Simulation summary

r2SCAN+SOC run on HgZnTe2 [No. 8], free carriers (electrons) (remark: The undoped crystal's own electrons and holes change the coefficient by 10 μV/K or more up to 10¹⁸ per cm³ at 900 K, and the second set's often at heavier doping and lower temperature too. Those values hang on the gap, and on giving electrons and holes the same relaxation time. r2SCAN usually makes a gap too narrow. HSE06 gives these bands a gap of 0.72 eV) finished: Seebeck coefficient at 300 K (doping 1e+18 per cm³) = -121 μV/K, Seebeck coefficient at 300 K (doping 1e+19 per cm³) = -42 μV/K
r2SCAN+SOC run on SrCaF4 [No. 166], free carriers (electrons) finished: Seebeck coefficient at 300 K (doping 1e+18 per cm³) = -415 μV/K, Seebeck coefficient at 300 K (doping 1e+19 per cm³) = -223 μV/K, Seebeck coefficient at 300 K (doping 1e+20 per cm³) = -74 μV/K
HSE06+SOC run on Bi2Hg3S2Cl8 [No. 12], free holes finished: Seebeck coefficient at 300 K (doping 1e+18 per cm³) = 664 μV/K, Seebeck coefficient at 300 K (doping 1e+19 per cm³) = 466 μV/K, Seebeck coefficient at 300 K (doping 1e+20 per cm³) = 268 μV/K, Seebeck coefficient at 300 K (doping 1e+21 per cm³) = 76 μV/K
r2SCAN+SOC run on PbBAsO5 [No. 144], free carriers (electrons) finished: Seebeck coefficient at 300 K (doping 1e+18 per cm³) = -585 μV/K, Seebeck coefficient at 300 K (doping 1e+19 per cm³) = -388 μV/K, Seebeck coefficient at 300 K (doping 1e+20 per cm³) = -198 μV/K, Seebeck coefficient at 300 K (doping 1e+21 per cm³) = -50 μV/K
HSE06+SOC run on Pb2TiO4 [Pnma], electrons finished: Seebeck coefficient at 300 K (doping 1e+18 per cm³) = -558 μV/K, Seebeck coefficient at 300 K (doping 1e+19 per cm³) = -361 μV/K, Seebeck coefficient at 300 K (doping 1e+20 per cm³) = -177 μV/K, Seebeck coefficient at 300 K (doping 1e+21 per cm³) = -51 μV/K
HSE06+SOC run on Ba3Sc2O5S [No. 123], free carriers (electrons) finished: Seebeck coefficient at 300 K (doping 1e+18 per cm³) = -437 μV/K, Seebeck coefficient at 300 K (doping 1e+19 per cm³) = -244 μV/K, Seebeck coefficient at 300 K (doping 1e+20 per cm³) = -94 μV/K, Seebeck coefficient at 300 K (doping 1e+21 per cm³) = -32 μV/K
r2SCAN+SOC run on Sr2La2MgTi3O12 [No. 1], free carriers (electrons) finished: Seebeck coefficient at 300 K (doping 1e+18 per cm³) = -566 μV/K, Seebeck coefficient at 300 K (doping 1e+19 per cm³) = -368 μV/K, Seebeck coefficient at 300 K (doping 1e+20 per cm³) = -170 μV/K, Seebeck coefficient at 300 K (doping 1e+21 per cm³) = -27 μV/K
r2SCAN+SOC run on AgAlS2 [No. 166], free carriers (electrons) finished: Seebeck coefficient at 300 K (doping 1e+18 per cm³) = -520 μV/K, Seebeck coefficient at 300 K (doping 1e+19 per cm³) = -323 μV/K, Seebeck coefficient at 300 K (doping 1e+20 per cm³) = -144 μV/K, Seebeck coefficient at 300 K (doping 1e+21 per cm³) = -37 μV/K
HSE06+SOC run on SrYAl3O7 [No. 35], free carriers (electrons) finished: Seebeck coefficient at 300 K (doping 1e+18 per cm³) = -393 μV/K, Seebeck coefficient at 300 K (doping 1e+19 per cm³) = -203 μV/K, Seebeck coefficient at 300 K (doping 1e+20 per cm³) = -63 μV/K
HSE06+SOC run on Nb3TeCl7 [No. 164], free carriers (electrons) (remark: The electrons are so heavy that they may hop rather than move in bands, which the calculation assumes) finished: Seebeck coefficient at 300 K (doping 1e+18 per cm³) = -748 μV/K, Seebeck coefficient at 300 K (doping 1e+19 per cm³) = -550 μV/K, Seebeck coefficient at 300 K (doping 1e+20 per cm³) = -352 μV/K, Seebeck coefficient at 300 K (doping 1e+21 per cm³) = -156 μV/K
r2SCAN+SOC run on Ca2Zn2P3 [No. 12], free carriers (electrons) (remark: The undoped crystal's own electrons and holes change the coefficient by 10 μV/K or more up to 10¹⁸ per cm³ at 600 K and up to 10¹⁹ at 900 K, and the second set's often at heavier doping and lower temperature too. Those values hang on the gap, and on giving electrons and holes the same relaxation time. r2SCAN usually makes a gap too narrow. HSE06 gives these bands a gap of 0.98 eV) finished: Seebeck coefficient at 300 K (doping 1e+18 per cm³) = -512 μV/K, Seebeck coefficient at 300 K (doping 1e+19 per cm³) = -316 μV/K, Seebeck coefficient at 300 K (doping 1e+20 per cm³) = -131 μV/K, Seebeck coefficient at 300 K (doping 1e+21 per cm³) = -11 μV/K
HSE06+SOC run on Ba7Bi4O [No. 12], free holes finished: Seebeck coefficient at 300 K (doping 1e+18 per cm³) = 620 μV/K, Seebeck coefficient at 300 K (doping 1e+19 per cm³) = 422 μV/K, Seebeck coefficient at 300 K (doping 1e+20 per cm³) = 229 μV/K, Seebeck coefficient at 300 K (doping 1e+21 per cm³) = 58 μV/K
HSE06+SOC run on Pt2S3 [No. 166], free holes finished: Seebeck coefficient at 300 K (doping 1e+18 per cm³) = 5 μV/K, Seebeck coefficient at 300 K (doping 1e+19 per cm³) = 5 μV/K, Seebeck coefficient at 300 K (doping 1e+20 per cm³) = 5 μV/K, Seebeck coefficient at 300 K (doping 1e+21 per cm³) = 4 μV/K
r2SCAN+SOC run on AgCuAl2Te4 [No. 121], free carriers (electrons) (remark: The undoped crystal's own electrons and holes change the coefficient by 10 μV/K or more up to 10¹⁸ per cm³ at 900 K, and the second set's often at heavier doping and lower temperature too. Those values hang on the gap, and on giving electrons and holes the same relaxation time. r2SCAN usually makes a gap too narrow. HSE06 gives these bands a gap of 1.30 eV) finished: Seebeck coefficient at 300 K (doping 1e+18 per cm³) = -295 μV/K, Seebeck coefficient at 300 K (doping 1e+19 per cm³) = -158 μV/K, Seebeck coefficient at 300 K (doping 1e+20 per cm³) = -70 μV/K
r2SCAN+SOC run on NaSbP2S6 [P21], electrons finished: Seebeck coefficient at 300 K (doping 1e+18 per cm³) = -612 μV/K, Seebeck coefficient at 300 K (doping 1e+19 per cm³) = -415 μV/K, Seebeck coefficient at 300 K (doping 1e+20 per cm³) = -223 μV/K, Seebeck coefficient at 300 K (doping 1e+21 per cm³) = -67 μV/K
HSE06+SOC run on Al2SiS [No. 122], free holes finished: Seebeck coefficient at 300 K (doping 1e+18 per cm³) = 597 μV/K, Seebeck coefficient at 300 K (doping 1e+19 per cm³) = 400 μV/K, Seebeck coefficient at 300 K (doping 1e+20 per cm³) = 219 μV/K, Seebeck coefficient at 300 K (doping 1e+21 per cm³) = 110 μV/K